{"compound": "C1 Si1", "space_group": "F4̄3m", "system": "B_C substitutional defect at a 90° Shockley partial with Si core, Burgers vector 1/6⟨112⟩, line along ⟨110⟩, glide plane (111), core structure: glide set, with the double-period reconstruction, one defect per 12.3 Å of line", "method": "DFT-r2SCAN", "remark": "this method missed its lab check in Si", "binding energy to the dislocation (positive = attractive) at a Fermi level 0.52 eV above the VBM [eV]": 2.22, "binding energy to the dislocation (positive = attractive) at a Fermi level 1.72 eV above the VBM [eV]": 1.02}
{"compound": "Si", "space_group": "Fd-3m", "system": "interstitial Zr at the 90° Shockley partial, Burgers vector 1/6⟨112⟩, line along ⟨110⟩, glide plane (111), core structure: glide set, with the double-period reconstruction, one defect per 15.4 Å of line", "method": "HSE06 on r²SCAN geometries", "remark": "the same calculation in r2SCAN missed its lab check", "binding energy to the dislocation (positive = attractive) at a Fermi level 0.09 eV above the VBM [eV]": 0.97, "binding energy to the dislocation (positive = attractive) at a Fermi level 0.97 eV above the VBM [eV]": 1.23}